Q: What does r²SCAN give for a neutral vacant nitrogen site (site 1 of 4) in TiNb7N8 (#25) (32-atom supercell)?
A: The density of states within about 0.4 eV of the Fermi level is 0.280 states/eV per atom.

Q: What does GGA-PBEsol give for the (001) surface plane of MgO (12.5-Å-thick slab)?
A: The electron affinity is 1.23 eV.
In the lab, MgO (Fm-3m) shows an electron affinity of 0.85 eV.

Task: estimate the PET-OMAD-S (machine-learned potential) result for antimony replacing titanium in TaTiCN (#123) (on 1 of 8 sublattice sites).
Answer: substitution energy 6.76 eV

Q: What does GGA-PBE give for Au3AgIn (P3m1)?
A: The lowest optical phonon at the zone centre (negative if imaginary) is 44.08 cm⁻¹.

Q: What does GGA-PBEsol give for Sb substituting for Ge (site 3 of 4) in Pt2GeSi (Pm) (12.5% Sb)?
A: The density of states within about 0.4 eV of the Fermi level is 0.289 states/eV per atom.

Q: What does GGA-PBE give for the (001) surface of TiO2 (Pnma) (18.1 Å film)?
A: The surface energy is 0.73 J/m2.
In the lab, TiO2 (rutile, P42/mnm) shows a mean surface energy of 2.2 J/m² (surface enthalpy).

Q: What does GGA-PBE give for a substitutional oxygen impurity in C (#227) (on 1 of 54 sublattice sites)?
A: The substitution energy is 5.43 eV.

Task: estimate the GGA-PBE result for a neutral vacant aluminum site (site 3 of 4) in Ta3Al5 (#47) (32-atom supercell).
Answer: mean outward shift of the defect site's first shell of neighbours -0.030 Å and largest shift of a host atom 0.102 Å

Task: estimate the PET-MAD-S 1.6 (machine-learned potential) result for ordered Cu3Sn0.5Ge0.5 (#25).
Answer: volume 13.2 Å³/atom

Task: estimate the rVV10 result for NiSi (Pmmn).
Answer: density of states within about 0.2 eV of the Fermi level 0.273 states/eV per atom and mean Fermi velocity 5.790 10⁵ m/s

Task: estimate the GGA-PBEsol result for HfTiGe2Si2 (C2).
Answer: lattice constant a 4.990 Å, lattice constant b 8.542 Å, lattice constant c 5.067 Å, density 7.553 g/cm³, mean distance to the nearest neighbour 2.621 Å and mean distance from Hf to its 10 nearest neighbours 2.777 Å

Q: What does vdW-DF-cx give for ordered Sn0.5Si0.5C (#115)?
A: The elastic Debye temperature is 652.7 K.

Task: estimate the PET-MAD-S 1.6 (machine-learned potential) result for ordered In0.5Ga0.5P (#8).
Answer: volume 22.9 Å³/atom

Task: estimate the GGA-PBE result for a neutral hydrogen interstitial defect in TiHfCN (#160) (28-atom supercell, elemental reference states).
Answer: formation energy 1.24 eV

Q: What does SevenNet-l3i5+D3(BJ) (machine-learned potential) give for bismuth replacing silicon in Cu2HgSiSe4 (#82) (on 1 of 4 sublattice sites)?
A: The substitution energy is 0.91 eV.

Q: What does GGA-PBEsol give for hafnium replacing zinc in β-brass (CuZn) (#221) (on 1 of 16 sublattice sites)?
A: The substitution energy is 0.79 eV.